formula; case; method; remark; result
α-quartz GeO2; fluorine dopant on an oxygen site, charge 0, spin 1/2, about C1 symmetry, nucleus: O with 2 Ge at 1.75 Å, 3.33 Å from the atom with the most spin; HSE06; this charge is never the stable one; "¹⁷O isotropic hyperfine coupling constant -10.4 MHz; ¹⁷O dipolar hyperfine coupling T (A∥ = a_iso + 2T) -0.74 MHz; oxygen-17 quadrupole coupling constant (QCC) -7.66 MHz; η_Q 0.61; atomic spin population (Voronoi partitioning) 0.012 electrons; atomic s spin population ρ_s (PAW sphere) 0.001 electrons"
Mg-Sn co-doped wurtzite AlN with 12.5% Mg and 12.5% Sn on the cation sites; fully relaxed, single Al36Mg6Sn6N48 SQS; r²SCAN+rVV10; not checked against measurements; "unit-cell parameter a 3.185 Å; lattice constant c 5.085 Å"
wurtzite-phase GaN (0001) layer between two grounded Zr-terminated ZrB2 (0001) contacts; 8 cation layers thick, AlB2-type ZrB2 strained to match the film, abrupt interfaces, single domain; LDA on r²SCAN+rVV10 geometries; "the same calculation in HSE06 missed its lab check; carriers spilled into the film in r2SCAN+rVV10, so barriers and fields reflect a pinned band edge, not the interface; in GaN, electron barriers came out too high and hole barriers too low"; "electron Schottky barrier height with polarization pointing away from the interface -0.99 eV; conduction-band offset from the electrode Fermi level (P toward the interface) 0.41 eV; p-type Schottky barrier with polarisation pointing away from the interface 2.92 eV; p-type SBH (polarization into the interface) 1.52 eV"
bare Cu(111) slab; "Si atom (in Br3Si; bonded to 3 Br, and to 3 Cu of the surface) of reacted SiBr4 (split into Br3Si (on Cu) and Br (on Cu)), adsorbed at an areal density of 1.14/nm²"; PBEsol ΔSCF on r²SCAN+rVV10 geometries; "its lab check passed, but had no case like this; other products may be lower"; binding energy E_b of the silicon 2p3/2 level with respect to the Fermi energy after calibration to one experimental line 101.33 eV
polar o-ZrO2 with 3.12% of the cations replaced by Ni and 1.56% of the O sites left vacant as compensation; σ = 0, Zr31NiO63 SQS (one configuration), monodomain, direction 1 = longest axis, direction 3 = +P defined from the fluorite structure; r2SCAN; not checked against measurements; "elastic stiffness constant C11 334 GPa; elastic stiffness constant C22 371 GPa; elastic stiffness constant C33 373 GPa; elastic stiffness constant C23 125 GPa; elastic stiffness constant C13 101 GPa; elastic stiffness constant C12 129 GPa"
individual W atom on the (10-10) surface of Ru; -; transition-state theory on RPBE with PBEsol's prefactor; "the same calculation in r2SCAN+rVV10 missed its lab check on barriers; the program warned about an electronic state; the slab's magnetism may be an artefact"; "jump rate per path in the next-easiest direction after the easiest at 25 °C 7.5e-09 s⁻¹; jump rate per path in the next-easiest direction after the easiest at 100 °C 8.9e-05 s⁻¹; jump rate per path in the next-easiest direction after the easiest at 250 °C 3.9 s⁻¹; jump rate per path in the next-easiest direction after the easiest at 400 °C 1400 s⁻¹"
stepped (0001) surface of 4H-SiC (bilayer step height), all other surface sites capped by H; reaction CH3* + H* → CH4(g) (recombinative desorption) at two neighbouring atoms of a step's edge (C-CH3 and C-H), surface supercell of 2.62 nm²; rev-vdW-DF2//r²SCAN+rVV10; "r2SCAN+rVV10 missed its lab check on barriers; a higher saddle may lie on the way; a spin crossing wasn't calculated; the saddle covers only part of the step"; energy barrier 3.60 eV
surface reaction WO2(C2H5)Cl_ads → WO2(C2H4)Cl_ads + H_ads on single-crystal W(110); -; harmonic transition-state theory on optB88-vdW//rev-vdW-DF2; the same calculation in rev-vdW-DF2 missed its lab check on barriers; "log10(k_1/s⁻¹), forward step, T = 200 °C 2.8; log10(k_1/s⁻¹), forward step, T = 300 °C 4.4; log10(k_1/s⁻¹), forward step, T = 400 °C 5.6; log10 of the reverse rate constant in s⁻¹ at 300 °C, per site at unit coverages -0.6"
Mo(110) (clean surface); "MoOCl4 adsorbed on a full inhibitor layer of acetylacetone (enol) (bound by Hacac → C5H7O2* + ½ H2; 3.3 per nm²), supercell area of 1.54 nm²"; transition-state theory on r²SCAN+rVV10; "not checked against measurements; each molecule is taken to wait as the bound ion; the adsorbed precursor is ionized, so this holds only at about one per cell; with estimated vibrations"; "k_B T² d ln k_des/dT for molecular desorption at 400 °C 1.97 eV; log10 of the prefactor of molecular desorption in s⁻¹ at 400 °C 16.6; log10 k_des (k_des in s⁻¹) for desorption of the intact molecule at 250 °C -2.4; log10 k_des (k_des in s⁻¹) for desorption of the intact molecule at 400 °C 1.8; log10 k_des (k_des in s⁻¹) for desorption of the intact molecule at 550 °C 4.5"
F on O's site in amorphous In-Ga-Zn oxide (In:Ga:Zn = 3:1:2); at an O site originally bonded to Ga at 1.85 Å, Zn at 2.02 Å, Zn at 2.05 Å, In at 2.11 Å, Fermi level at the conduction band minimum, against ½F2 and ½O2; HSE06; "a learned potential made the glass; not checked against measurements; one site in one model; the ion has left its site, so it's more like an interstitial near a neutral vacancy; includes a lasting rearrangement of the glass"; formation energy of the defect in the -1 charge state 0.73 eV
gas-phase ion-pair dissociation e⁻ + TaFCl4 → TaFCl3⁺ + Cl⁻ + e⁻; -; ωB97M-V//ωB97X-D3(BJ); not checked against measurements; E_th (thermochemical, 0 K) 7.49 eV
amorphous InGaZnO4 (a-InGaZnO4); "Zn atom (bonded to 6 O; 3.92 Å from the defect) at an O vacancy holding two H (charge 0; as two H on metals; the missing O was bonded to 3 In and 1 Ga; nearest metals Ga at 1.7 Å, In at 2.1 Å, In at 2.3 Å, In at 2.6 Å and Zn at 3.4 Å)"; HSE06 on r²SCAN geometries; "such values missed their lab check; a learned potential made the glass"; zinc-67 quadrupolar coupling C_Q 17.4 MHz